Computed values

When the (101) surface of Li4Ni3Ti2O9 (C2/m) is calculated with DFT-r2SCAN, the surface energy σ is 0.9 J m-2.